First-principles data

crystal & symmetry & system & theory & remark & calculated bandgap [eV] \\
\hline
Mn1 Pt1 Se4 & No. 10 & - & HSE12s & not the ground state & 0.00 \\
CaRh2B2 & Fddd & - & DFT (r2SCAN) & - & 0.00 \\
Ba1 Bi1 O6 P1 & No. 149 & same cell size and shape as BaVBiO$_6$ & MS-PBEl & - & 0.85 \\
Ba3Ca & Fm-3m & - & WC & - & 0.00 \\
Ge1 Si2 & No. 164 & biaxially strained by +3% in the (0001) plane & HSE12 & - & 1.15 \\
ZrSn3O8 & I-42m & - & hybrid DFT (HSE06) & - & 3.47 \\
ordered MgS$_{0.5}$Se$_{0.5}$ & No. 115 & - & DFT-PBEsol & - & 2.70 \\
Ga1 Mo1 Nb1 Sc1 & No. 99 & - & DFT (r2SCAN) & - & 0.00 \\
As1 B4 P1 Sb2 & No. 38 & biaxially strained by -1.5% in the (010) plane & hybrid DFT (HSE06) & - & 1.11 \\
In3GaN2As2 & Cm & +1% biaxial strain in the (010) plane & revM11 & - & 4.02 \\
MgSn2BiAs & Cmc21 & - & TASK & - & 0.00 \\
Cd3 S1 Se1 Te1 & No. 44 & - & sX-LDA & - & 1.01 \\